## monoclinic Bi4SeS5 (Pm), two-dimensional (2D) nanosheet, 2-layer
revPBE+D3 results
remark: doubtful
E_vac − E_VBM: 5.69 eV

## orthorhombic SrBiO2I(100) slab (Cmcm), d_slab = 11.7 Å
DFT-PBEsol results
E_vac − E_VBM: 6.01 eV

## tetragonal GaAl4As5(100) slab (I-4), d_slab = 9.0 Å
PBE+D3 results
E_vac − E_VBM: 4.89 eV

## Sn3GeS4Se4, two-dimensional (2D) nanosheet
DFT (r2SCAN) results
remark: doubtful
E_vac − E_VBM: 6.48 eV

## rhombohedral WTe2 (R3m), two-dimensional (2D) nanosheet, 2-layer
rVV10 results
remark: doubtful
E_vac − E_VBM: 4.83 eV

## monoclinic AlGaCl6 (C2), two-dimensional (2D) nanosheet, 2-layer
PBE+D4 results
E_vac − E_VBM: 7.89 eV

## tetragonal KLaTi2O6(100) slab (I-42m), d_slab = 10.9 Å
DFT-PBE results
E_vac − E_VBM: 6.13 eV

## MgSiO3 ilmenite(0001) slab, d_slab = 4.6 Å
HSE06@PBE results
E_vac − E_VBM: 5.74 eV